TiNi6Zn (No. 123)
functional: r²SCAN
DOS within ~0.4 eV of E_F: 0.621 states/eV per atom
spin polarization ratio near the Fermi energy: -52.31 %
largest local spin magnetic moment μ_spin: 0.297 μB

BaCa2LaAg4 (No. 166)
functional: SOGGA
DOS within ~0.4 eV of E_F: 0.715 states/eV per atom

MnFe2Co4Pd2 (No. 156)
functional: PBEsol
DOS within ~0.4 eV of E_F: 1.300 states/eV per atom
spin polarization ratio near the Fermi energy: -31.32 %
largest local spin magnetic moment μ_spin: 2.653 μB

ZrNbSe2Te2 (No. 10)
functional: mBEEF
DOS within ~0.4 eV of E_F: 0.512 states/eV per atom

CaIr2SiGe (No. 129)
functional: r²SCAN
DOS within ~0.4 eV of E_F: 0.411 states/eV per atom

NbW3CoNi3Ge4 (No. 6)
functional: r²SCAN
DOS within ~0.4 eV of E_F: 0.515 states/eV per atom
formation energy referenced to the Pm phases of NbW3Ni4Ge4 and NbW3Co4Ge4: 7.002 meV per atom

AgRhAl4Cu4 (P4/m)
functional: PBEsol
DOS within ~0.4 eV of E_F: 0.235 states/eV per atom

HfMoGe (P31m), neutral Ge vacancy (next to 3 Hf and 6 Mo), 27-atom cell
functional: PBEsol
DOS within ~0.4 eV of E_F: 0.678 states/eV per atom